Calculated properties

BaCa$_2$MgPt (#123) was studied in DFT-r2SCAN, where its saturation magnetization equals 0.051 T and its spin polarization P at the Fermi energy equals 19 %.